{"formula": "alpha-quartz SiO2", "sg": "P3221", "case": "Na-N pair (Na(i)–N(O)), charge -1, spin 1/2, about C1 symmetry, nucleus: O with 2 Si at 1.59 to 1.66 Å, 1.66 Å from the atom with the most spin", "xc": "HSE06", "remark": "this charge is never the stable one", "p-projected spin magnetization within the atom's PAW sphere [electrons]": 0.007}
{"formula": "h-BN", "sg": "P63/mmc", "case": "vacancy-O pair (V(B)–O(N)), at the measured lattice, charge 0, spin 1, about C2v symmetry, nucleus: N with 3 B at 1.44 to 1.45 Å, 2.37 Å from the atom with the most spin, mean of 2 alike", "xc": "HSE06", "p-projected spin magnetization within the atom's PAW sphere [electrons]": 0.033}
{"formula": "monoclinic ZrO2", "sg": "P21/c", "case": "Sc on Zr's site next to Y on Zr's site, charge -1, spin 1/2, about C1 symmetry, nucleus: O with 3 Zr at 2.06 to 2.18 Å, 2.68 Å from the atom with the most spin", "xc": "HSE06", "remark": "this charge is never the stable one", "p-projected spin magnetization within the atom's PAW sphere [electrons]": 0.048}
{"formula": "monoclinic HfO2", "case": "W-Sn pair (W(Hf)–Sn(Hf)), charge -1, spin 1/2, about C1 symmetry, nucleus: O with 3 Hf at 2.12 to 2.19 Å and 1 Sn at 2.33 Å, 5.57 Å from the atom with the most spin", "xc": "HSE06", "remark": "this charge is never the stable one; may be spin-contaminated", "p-projected spin magnetization within the atom's PAW sphere [electrons]": -0.054}
{"formula": "alpha-Al2O3", "sg": "R-3c", "case": "Y on Al's site next to Zn on Al's site, charge +1, spin 1, about C1 symmetry, nucleus: O with 3 Al at 1.89 to 2.11 Å, with the most spin", "xc": "HSE06", "p-projected spin magnetization within the atom's PAW sphere [electrons]": 0.610}
{"formula": "MgO", "case": "N-Al pair (N(O)–Al(Mg)), charge +1, spin 1/2, about C2v symmetry, nucleus: N with 1 Al at 1.98 Å and 5 Mg at 2.15 to 2.24 Å, part of the defect and with the most spin", "xc": "HSE06", "p-projected spin magnetization within the atom's PAW sphere [electrons]": 0.504}
{"formula": "AlN", "case": "S-S pair (S(N)–S(N)), charge -1, spin 1/2, about Cs symmetry, nucleus: N with 4 Al at 1.85 to 1.91 Å, 3.25 Å from the atom with the most spin", "xc": "HSE06", "p-projected spin magnetization within the atom's PAW sphere [electrons]": 0.027}
{"formula": "wurtzite ZnO", "sg": "P63mc", "case": "Cu on Zn's site next to Li on Zn's site, charge 0, spin 1, about Cs symmetry, nucleus: O with 1 Cu at 1.85 Å, 2 Zn at 1.97 Å and 1 Li at 2.17 Å, 1.85 Å from the atom with the most spin", "xc": "HSE06", "p-projected spin magnetization within the atom's PAW sphere [electrons]": 0.271}
{"formula": "beta-Ga2O3", "case": "Mg-Fe pair (Mg(Ga)–Fe(Ga)), charge -1, spin 5/2, on the Ga site with 6 O at a mean 2.00 Å and the Ga site with 6 O at a mean 2.00 Å, about C1 symmetry, nucleus: O with 2 Ga at 1.83 to 1.93 Å and 1 Fe at 1.99 Å, 1.99 Å from the atom with the most spin", "xc": "HSE06", "p-projected spin magnetization within the atom's PAW sphere [electrons]": 0.091}
{"formula": "Si2N2O", "sg": "Cmc21", "case": "B on Si's site next to P on Si's site, charge -1, spin 1/2, about C1 symmetry, nucleus: N with 1 P at 1.73 Å and 2 Si at 1.73 to 1.74 Å, 1.73 Å from the atom with the most spin", "xc": "HSE06", "remark": "this charge is never the stable one", "p-projected spin magnetization within the atom's PAW sphere [electrons]": 0.032}
{"formula": "cubic Y2O3", "sg": "Ia-3", "case": "Bi on Y's site, charge -3, spin 1/2, on the Y site with 6 O at a mean 2.28 Å, about C1 symmetry, nucleus: O with 3 Y at 2.13 to 2.25 Å, 2.85 Å from the atom with the most spin", "xc": "HSE06", "remark": "this charge is never the stable one", "p-projected spin magnetization within the atom's PAW sphere [electrons]": 0.051}